First-principles data

monoclinic InSe<sub>2</sub> (C2/m) by r²SCAN+rVV10 -> net magnetic moment μ 0.00 μB per atom
tetragonal MgMnSi (P4/nmm) by r2SCAN -> heat of formation -0.25 eV atom⁻¹
hexagonal HfTiPbN (P-6m2) by r2SCAN (remark: the magnetic order is undecided) -> site magnetic moment (max.) 0.26 μ_B, magnetization 0.00 T, unsigned degree of spin polarisation at E<sub>F</sub> 0.00 %, energetic preference for ferromagnetism over the lowest-lying alternative ordering -1 meV per magnetic atom
orthorhombic RuOsSi<sub>4</sub> (Cmce), start: r²SCAN by G0W0 from r²SCAN -> min. E<sub>g</sub>^dir (G0W0, r2SCAN start) 1.19 eV, energy difference between the lowest direct and fundamental quasiparticle gaps (G₀W₀, r²SCAN starting point) 0.05 eV
rhombohedral molybdenum(IV) sulfide by r²SCAN+D4 -> net magnetic moment μ 0.00 μB per atom
trigonal Cu<sub>5</sub>Be<sub>10</sub>Co<sub>3</sub>Ga<sub>2</sub>O<sub>10</sub> (P3m1) by r2SCAN -> V/N 8.8 Å^3/atom
Li4HgCdSn2S8 (P-4), (001) surface by r²SCAN+rVV10 (remark: from the mean of two faces 0.9 eV apart; about 1.5 eV more on a face of like energy; a learned potential puts a cut that couldn't be used 0.09 J/m² lower) -> E<sub>vac</sub> − E<sub>CBM</sub> (semilocal DFT) 3.17 eV, depth of the valence band maximum below the vacuum level in semilocal DFT 5.51 eV
cubic LaCuO<sub>3</sub> (201) (Im-3) by r2SCAN -> workfunction 5.42 eV
monoclinic tantalum(V) oxide (C2/m) by r2SCAN -> ⟨γ⟩_Wulff 0.85 J m-2, area fraction of the dominant facet family in the Wulff shape 31 %, ECS flatness 1, equilibrium crystal shape (ECS) elongation 1.53, Wadell sphericity of the Wulff polyhedron 0.87, formation energy of a 5-nanometer particle -2.976 eV atom⁻¹
hexagonal Ru<sub>3</sub>Ir (P6<sub>3</sub>/mmc) by r2SCAN -> shear modulus 199 GPa, tensile modulus 503 GPa
cubic Ga<sub>15</sub>ReN<sub>16</sub> (I-43m) by r²SCANh -> V/N 11.4 Å^3/atom
cubic Si<sub>31</sub>C<sub>33</sub> (P-43m), ion: Cu, by: interstitial, directions: 1 by r²SCAN (on a learned potential's structures, which DFT didn't relax again where its forces were small, with any size correction from that potential's own relaxations) (remark: here with no correction for the supercell's size) -> interstitial Cu migration barrier along the lowest-energy path 2.51 eV
Na2MoO4 (Fd-3m), (310) surface by r2SCAN -> E<sub>surf</sub> 0.66 J m-2
tetragonal Ta<sub>3</sub>Nb<sub>2</sub>C<sub>5</sub> (I4/mmm) by RPBE -> E<sub>ads</sub>(H) from RPBE 0.15 eV
B19 MoIr (100) by r2SCAN -> E<sub>surf</sub> 2.68 J m-2
monoclinic B<sub>9</sub>C<sub>2</sub>N<sub>9</sub> (Pm) by r2SCAN -> V/N 9.3 Å^3/atom